DFT results

formula  symmetry  theory  remark  result
BaYb2As2  P-3m1, no. 164  r2SCAN meta-GGA  -  crystallographic density D_x 6.52 g cm⁻³; energy relative to competing phases 27 meV per atom; crystal binding energy relative to isolated atoms 3.73 eV/atom; total density of states (TDOS) at E_F 0.92 per eV per atom
NaSbS2  Cc, no. 9  rev-vdW-DF2  -  total magnetic moment per atom 0.0 μB/atom
Y3Sc3NiTe2  P-62m, no. 189  GGA-PBE  -  volume per atom 24 Å^3/atom
FeTe  I-4m2  r2SCAN+rVV10  -  enthalpy of formation 0.1 eV/atom
TmAgTe2  P63mc  HSE06 hybrid DFT  4f levels left out  theoretical VBM–CBM gap 1.7 eV
In2CrF4  C2/m, no. 12  r2SCAN+U  -  enthalpy of formation -2.2 eV/atom
UHf2Mo2  R-3m, no. 166  GGA-PBE  -  volume per atom 19 Å^3/atom
Ta2NiH  I4/mcm, no. 140  r2SCAN meta-GGA  -  crystallographic density D_x 14.37 g cm⁻³; crystal binding energy relative to isolated atoms 5.98 eV/atom; total density of states (TDOS) at E_F 0.55 per eV per atom